DFT results

Crystal & Space group & System & Theory & Remark & Result \\
\hline
AgInSe$_{4}$Zn$_{2}$ & I-42m & on the lattice of AgZn2InS4 & DFT (PBEsol) & without LO-TO splitting & highest-frequency Γ mode without LO–TO splitting 272 cm-1 \\
C$_{6}$HfSi$_{4}$Zr & Cm & - & PET-OMat-S (machine-learned potential) & - & bulk modulus K 177 GPa \\
AlTe & R-3m & -1.5% biaxial strain in the (0001) plane & PBEsol+D3 & - & volume 29.3 Å^3/atom \\
B$_{6}$V$_{2}$W & R-3m & - & DFT (PBEsol) & - & volume 8.0 Å^3/atom \\
K2AsF5 & I4mm & - & r2SCAN meta-GGA & - & formation energy per atom -2.66 eV/atom \\
InCu3S2 & C2/m & - & HSE06 hybrid DFT & - & softest optical mode frequency at q = 0 (negative if unstable) -32.98 cm-1 \\
Pb2Ge7Si & Cm & - & r2SCAN meta-GGA & - & formation energy per atom 0.14 eV/atom \\
Mg2Cd4SeSTe4 & C2 & - & PBEsol0+SOC & - & calculated band-gap energy 1.67 eV \\
Na2RuBr6 & R-3 & - & rVV10 & - & stiffness matrix element C13 13.15 GPa; stiffness matrix element C33 28.40 GPa; stiffness matrix element C44 9.52 GPa; maximum spin magnetic moment on a single atom 1.358 μ_B; VRH Poisson's ratio 0.309 \\
Mg2SeS & P-4m2 & 1 + 1 superlattice & WC & - & volume 25.0 Å^3/atom \\
PbSnTe$_{3}$Zn & Imm2 & - & DFT (PBEsol) & - & volume 29.0 Å^3/atom \\
Mg$_{2}$Sc & Cmcm & - & HSE06 hybrid DFT & - & formation energy per atom 0.00 eV/atom \\